- monoclinic HfO2 (space group P2_1/c, #14), vacancy-H pair (V_O–H_i), 3-fold Hf-coordinated O site, mean distance 2.08 Å, total magnetic moment 0 μB for q = +1 and 1 μB for q = 0: DFT (r2SCAN) (remark: one charge is never the lowest (negative U)) mass-weighted structural difference ΔQ = (Σ mi ΔR_i²)^½ between charge states +1 and 0 2.21 amu^½ Å, largest atomic displacement between the +1 and 0 charge states 0.13 angstrom